DFT results

reaction Ru(C6H6)(chd)(g) + 2 H2(g) → Ru(s) + C6H6(g) + 3 C2H4(g), chd: 1,3-cyclohexadiene; ωB97M(2) with measured sublimation enthalpies (remark: the same calculation in ωB97M-V missed its lab check); reaction enthalpy at 298 K 0.31 eV
reaction MoO2(acac)2(g) + chd(g) → Mo(s) + C6H6(g) + 4 CH3CHO(g) + 2 CO(g), acac: acetylacetonate, chd: 1,3-cyclohexadiene; ωB97M(2) with measured sublimation enthalpies (remark: the same calculation in ωB97M-V missed its lab check); reaction enthalpy at 298 K 3.54 eV